Computed values

HSE06 run on wurtzite AlN, native nitrogen interstitial, N↑ − N↓ equivalent to 1 μB at q = -2 and 0 μB at q = -3 (remark: one charge is never the lowest (negative U); such barriers missed their lab check, and real ones can be far lower) finished: classical electron capture barrier at charge -2 from the configuration coordinate diagram = 0.02 eV, activation barrier for capture of an electron at charge -2, Marcus model = 0.00 eV, Marcus-theory energy barrier to hole capture, initial charge -3 = 1.08 eV